| crystal | symmetry | theory | crystal density [g/cm3] | cohesive energy E_c [eV/atom] |
|---|---|---|---|---|
| CdInAlTe4 | Pc | DFT-r2SCAN | 5.19 | 2.85 |